When GaIn2Sc3N6 (space group R3) is calculated with PBE, the crystal density is 4.958 g/cm^3, the nearest-neighbor distance averaged over all atoms is 2.064 angstrom, the a is 6.076 angstrom, the lattice parameter c is 16.29 angstrom, the mean In–neighbor distance (4 nearest neighbors) is 2.191 angstrom and the mean Ga–neighbor distance (4 nearest neighbors) is 1.994 angstrom.